r²SCAN run on intermetallic La3Pt2Sn3 [No. 63] finished: ε_1 at 633 nm = 4.9, ε_2 at 633 nm = 19